DFT results

r²SCAN+rVV10 gives Ce₃NpS₈Tl₃ [R3̄m, no. 166] a Tl 6s PDOS per atom integrated over occupied states of 1.9, a thallium 6s band centre (filled states only, valence band top at zero) of -5.15 eV, a Tl 6p PDOS per atom integrated over occupied states of 0.9, a Ce 5d PDOS per atom integrated over occupied states of 1.7, a Ce 4f PDOS per atom integrated over occupied states of 1.2 and a cerium 4f band centre (filled states only, valence band top at zero) of -0.34 eV.
r²SCAN+U+rVV10 gives MgCo5MnO12 [P1] a Co 3d PDOS per atom integrated over occupied states of 7.0, a cobalt 3d band centre (filled states only, valence band top at zero) of -2.95 eV, a Mn 3d PDOS per atom integrated over occupied states of 4.8, a manganese 3d band centre (filled states only, valence band top at zero) of -3.93 eV, an O 2p PDOS per atom integrated over occupied states of 4.9 and an oxygen 2p band centre (filled states only, valence band top at zero) of -3.26 eV.
r²SCAN gives O₉ScSr₃Ti₂ [P3̄m1, no. 164] a Sc 3d PDOS per atom integrated over occupied states of 1.3, an EF-referenced center of mass of the occupied Sc 3d partial DOS of -2.62 eV, a Ti 3d PDOS per atom integrated over occupied states of 2.0, an EF-referenced center of mass of the occupied Ti 3d partial DOS of -3.11 eV, an O 2p PDOS per atom integrated over occupied states of 5.0 and an EF-referenced center of mass of the occupied O 2p partial DOS of -1.99 eV.
r²SCAN gives In₄La₃ [Immm, no. 71] a La 5d PDOS per atom integrated over occupied states of 2.0, an EF-referenced center of mass of the occupied La 5d partial DOS of -1.27 eV, a La 4f PDOS per atom integrated over occupied states of 0.1, an EF-referenced center of mass of the occupied La 4f partial DOS of -0.90 eV, an In 5s PDOS per atom integrated over occupied states of 1.1 and an EF-referenced center of mass of the occupied In 5s partial DOS of -5.50 eV.
r²SCAN+rVV10 predicts that C₇H₅ClN₄O [P2₁/c, no. 14] has a C 2p PDOS per atom integrated over occupied states of 2.8, a carbon 2p band centre (filled states only, valence band top at zero) of -4.60 eV, a H 1s PDOS per atom integrated over occupied states of 0.7, a hydrogen 1s band centre (filled states only, valence band top at zero) of -5.40 eV, an O 2p PDOS per atom integrated over occupied states of 4.5 and an oxygen 2p band centre (filled states only, valence band top at zero) of -2.85 eV.
r²SCAN gives O₃Rb₂Se [P321, no. 150] a Rb 4p PDOS per atom integrated over occupied states of 6.0, a rubidium 4p band centre (filled states only, valence band top at zero) of -9.31 eV, a Se 4p PDOS per atom integrated over occupied states of 2.2, a selenium 4p band centre (filled states only, valence band top at zero) of -4.36 eV, an O 2p PDOS per atom integrated over occupied states of 5.0 and an oxygen 2p band centre (filled states only, valence band top at zero) of -1.94 eV.
r²SCAN predicts that AgLa₃Pd [C2/m, no. 12] has an Ag 4d PDOS per atom integrated over occupied states of 9.7 and an EF-referenced center of mass of the occupied Ag 4d partial DOS of -5.28 eV.
r²SCAN predicts that GeMg₂Pt₃ [R3̄m, no. 166] has a Pt 5d PDOS per atom integrated over occupied states of 9.2, an EF-referenced center of mass of the occupied Pt 5d partial DOS of -3.84 eV, a Ge 4s PDOS per atom integrated over occupied states of 1.5, an EF-referenced center of mass of the occupied Ge 4s partial DOS of -10.02 eV, a Ge 4p PDOS per atom integrated over occupied states of 3.1 and an EF-referenced center of mass of the occupied Ge 4p partial DOS of -4.93 eV.
r²SCAN predicts that VMnGe [Pnma] has a V 3d PDOS per atom integrated over occupied states of 4.0, an EF-referenced center of mass of the occupied V 3d partial DOS of -1.93 eV, a Mn 3d PDOS per atom integrated over occupied states of 5.7, an EF-referenced center of mass of the occupied Mn 3d partial DOS of -2.84 eV, a Ge 4s PDOS per atom integrated over occupied states of 1.4 and an EF-referenced center of mass of the occupied Ge 4s partial DOS of -9.75 eV.
r²SCAN gives BeFrO₄P [Pnma, no. 62] a P 3p PDOS per atom integrated over occupied states of 1.1, a phosphorus 3p band centre (filled states only, valence band top at zero) of -5.43 eV, an O 2p PDOS per atom integrated over occupied states of 5.1 and an oxygen 2p band centre (filled states only, valence band top at zero) of -2.88 eV.
r²SCAN+rVV10 predicts that Pb2SeS [R-3m] has a Pb 6s PDOS per atom integrated over occupied states of 1.9, a lead 6s band centre (filled states only, valence band top at zero) of -7.53 eV, a Pb 6p PDOS per atom integrated over occupied states of 1.6, a Se 4p PDOS per atom integrated over occupied states of 4.6, a selenium 4p band centre (filled states only, valence band top at zero) of -2.51 eV and a S 3p PDOS per atom integrated over occupied states of 4.7.
r²SCAN gives Cu₃S₃Y [P3̄1m, no. 162] an Y 4d PDOS per atom integrated over occupied states of 2.0, a Cu 3d PDOS per atom integrated over occupied states of 9.7, a copper 3d band centre (filled states only, valence band top at zero) of -2.35 eV, a S 3p PDOS per atom integrated over occupied states of 4.9 and a sulfur 3p band centre (filled states only, valence band top at zero) of -4.35 eV.
r²SCAN predicts that GaPdSn [Pnma, no. 62] has a Sn 5s PDOS per atom integrated over occupied states of 1.4, an EF-referenced center of mass of the occupied Sn 5s partial DOS of -7.20 eV, a Sn 5p PDOS per atom integrated over occupied states of 2.5 and an EF-referenced center of mass of the occupied Sn 5p partial DOS of -3.01 eV.
r²SCAN+rVV10 gives GePdS₃ [C2/m, no. 12] a Pd 4d PDOS per atom integrated over occupied states of 8.9, a palladium 4d band centre (filled states only, valence band top at zero) of -2.39 eV, a Ge 4s PDOS per atom integrated over occupied states of 1.2, a germanium 4s band centre (filled states only, valence band top at zero) of -10.19 eV, a Ge 4p PDOS per atom integrated over occupied states of 2.2 and a S 3p PDOS per atom integrated over occupied states of 4.4.
r²SCAN+rVV10 predicts that C₁₄H₈MnN₈ [C2/c, no. 15] has a H 1s PDOS per atom integrated over occupied states of 0.7 and a hydrogen 1s band centre (filled states only, valence band top at zero) of -6.98 eV.
r²SCAN predicts that IrLa₂O₂P₂Ru [P4̄m2, no. 115] has an Ir 5d PDOS per atom integrated over occupied states of 7.8, an EF-referenced center of mass of the occupied Ir 5d partial DOS of -4.05 eV, a P 3p PDOS per atom integrated over occupied states of 3.4, an EF-referenced center of mass of the occupied P 3p partial DOS of -4.87 eV, an O 2p PDOS per atom integrated over occupied states of 4.6 and an EF-referenced center of mass of the occupied O 2p partial DOS of -4.25 eV.